Computed values

Pb₇S₄Se₃ (R3m, No. 160) by PET-OMat-S (machine-learned potential) -> volume 28.3 Å^3/atom